DFT results

* Ca₈(HTe)(OH)₁₅ (Cm): r2SCAN+rVV10 net magnetization 0.00 μ_B/atom